When trigonal IrO6V2 (space group P321) (double counting: following, bands: r2scan, kelvin: 600) is calculated with r²SCAN+DMFT at 600 K, the relative DMFT spectral weight of the magnetic ions at the poorer gap edge (taken as 0 for no gap or a gap set by a wide band) is 0.00 %.
When hexagonal palladium monotelluride is calculated with PBEsol+DMFT at 600 K with a fixed double counting, the relative DMFT spectral weight of the magnetic ions at the poorer gap edge (taken as 0 for no gap or a gap set by a wide band) is 0.00 %.
When orthorhombic BCo7Pd2 (space group Cmcm) (double counting: fixed, bands: pbesol, kelvin: 600) is calculated with PBEsol+DMFT at 600 K with a fixed double counting, the relative DMFT spectral weight of the magnetic ions at the poorer gap edge (taken as 0 for no gap or a gap set by a wide band) is 0.00 % and the mean persistent Co moment (DMFT) is 1.07 μ_B.
We ran PBEsol+DMFT at 600 K with a fixed double counting on trigonal Ca3N6Ti2V (space group P-3m1) (double counting: fixed, bands: pbesol, kelvin: 600) and found that its relative DMFT spectral weight of the magnetic ions at the poorer gap edge (taken as 0 for no gap or a gap set by a wide band) is 0.00 %.
We ran r²SCAN+DMFT at 600 K with a fixed double counting on tetragonal IrMn2Pd5 (space group P4/mmm) (double counting: fixed, bands: r2scan, kelvin: 600) and found that its relative DMFT spectral weight of the magnetic ions at the poorer gap edge (taken as 0 for no gap or a gap set by a wide band) is 0.00 % and its mean persistent Mn moment (DMFT) is 3.92 μ_B.
When Hf6CrMn3Ga2N2 (space group Imma) is calculated with r²SCAN+DMFT at 600 K with a fixed double counting, the relative DMFT spectral weight of the magnetic ions at the poorer gap edge (taken as 0 for no gap or a gap set by a wide band) is 0.00 %.
When hexagonal Ba2NiP3Zn2 (space group P6_3/mmc) (double counting: fixed, kelvin: 600) is calculated with PBEsol+DMFT at 600 K with a fixed double counting, the relative DMFT spectral weight of the magnetic ions at the poorer gap edge (taken as 0 for no gap or a gap set by a wide band) is 0.00 %.
When V2CoC2 (space group I4/mmm) (double counting: fixed, bands: pbesol, kelvin: 600) is calculated with PBEsol+DMFT at 600 K with a fixed double counting, the relative DMFT spectral weight of the magnetic ions at the poorer gap edge (taken as 0 for no gap or a gap set by a wide band) is 0.00 %.
We ran PBEsol+DMFT at 600 K with a fixed double counting on tetragonal Cr8CuGa3Se16 (space group P-4m2) and found that its relative DMFT spectral weight of the magnetic ions at the poorer gap edge (taken as 0 for no gap or a gap set by a wide band) is 0.00 %.
When orthorhombic B4Mn3 (space group Immm) (double counting: fixed, bands: r2scan, kelvin: 600) is calculated with r²SCAN+DMFT at 600 K with a fixed double counting, the relative DMFT spectral weight of the magnetic ions at the poorer gap edge (taken as 0 for no gap or a gap set by a wide band) is 0.00 %.
When LiYCo2Al2 (space group Imm2) (double counting: fixed, bands: r2scan, kelvin: 600) is calculated with r²SCAN+DMFT at 600 K with a fixed double counting, the relative DMFT spectral weight of the magnetic ions at the poorer gap edge (taken as 0 for no gap or a gap set by a wide band) is 0.00 %.
We ran r²SCAN+DMFT at 600 K with a fixed double counting on trigonal N3ScTiV (space group P3m1) (double counting: fixed, bands: r2scan, kelvin: 600) and found that its relative DMFT spectral weight of the magnetic ions at the poorer gap edge (taken as 0 for no gap or a gap set by a wide band) is 0.00 %.
We ran r²SCAN+DMFT at 600 K with a fixed double counting on rhombohedral Co3GeNi4 (space group R-3m) (double counting: fixed, bands: r2scan, kelvin: 600) and found that its relative DMFT spectral weight of the magnetic ions at the poorer gap edge (taken as 0 for no gap or a gap set by a wide band) is 0.00 %.
When MnHfN (space group P21/m) (double counting: fixed, bands: pbesol, kelvin: 600) is calculated with PBEsol+DMFT at 600 K with a fixed double counting, the relative DMFT spectral weight of the magnetic ions at the poorer gap edge (taken as 0 for no gap or a gap set by a wide band) is 0.00 %.
When CoPdGe (space group Cmcm) (double counting: fixed, kelvin: 600) is calculated with PBEsol+DMFT at 600 K with a fixed double counting, the relative DMFT spectral weight of the magnetic ions at the poorer gap edge (taken as 0 for no gap or a gap set by a wide band) is 0.00 %.
When CaMgCo2N2 (space group P-4m2) (double counting: following, bands: r2scan, kelvin: 600) is calculated with r²SCAN+DMFT at 600 K, the relative DMFT spectral weight of the magnetic ions at the poorer gap edge (taken as 0 for no gap or a gap set by a wide band) is 0.00 %.
We ran PBEsol+DMFT at 600 K on monoclinic Ba2FeMnO12Sr2TaW (space group Cc) (double counting: following, kelvin: 600) and found that its relative DMFT spectral weight of the magnetic ions at the poorer gap edge (taken as 0 for no gap or a gap set by a wide band) is 0.00 %.
We ran PBEsol+DMFT at 600 K on tetragonal CrNb5O4W (space group P4/mmm) (double counting: following, bands: pbesol, kelvin: 600) and found that its relative DMFT spectral weight of the magnetic ions at the poorer gap edge (taken as 0 for no gap or a gap set by a wide band) is 0.00 %.
When orthorhombic Co5Ge (space group Cmmm) is calculated with r²SCAN+DMFT at 600 K with a fixed double counting, the relative DMFT spectral weight of the magnetic ions at the poorer gap edge (taken as 0 for no gap or a gap set by a wide band) is 0.00 %.
We ran PBEsol+DMFT at 600 K on rhombohedral N2TiV (space group R-3m) (double counting: following, kelvin: 600) and found that its relative DMFT spectral weight of the magnetic ions at the poorer gap edge (taken as 0 for no gap or a gap set by a wide band) is 0.00 %.
We ran r²SCAN+DMFT at 600 K with a fixed double counting on tetragonal Be3Co4Rh5 (space group P4/mmm) (double counting: fixed, bands: r2scan, kelvin: 600) and found that its relative DMFT spectral weight of the magnetic ions at the poorer gap edge (taken as 0 for no gap or a gap set by a wide band) is 0.00 %.
When cubic Co6GeW (space group Fm-3m) (double counting: fixed, bands: r2scan, kelvin: 600) is calculated with r²SCAN+DMFT at 600 K with a fixed double counting, the relative DMFT spectral weight of the magnetic ions at the poorer gap edge (taken as 0 for no gap or a gap set by a wide band) is 0.00 %.
When CaFeO2 (space group P-421m) (double counting: following, bands: pbesol, kelvin: 600) is calculated with PBEsol+DMFT at 600 K with no U on the anions, the relative DMFT spectral weight of the magnetic ions at the poorer gap edge (taken as 0 for no gap or a gap set by a wide band) is 67 %.
We ran r²SCAN+DMFT at 600 K with a fixed double counting on tetragonal NiPd2Zn (space group P4/mmm) (double counting: fixed, bands: r2scan, kelvin: 600) and found that its relative DMFT spectral weight of the magnetic ions at the poorer gap edge (taken as 0 for no gap or a gap set by a wide band) is 0.00 %.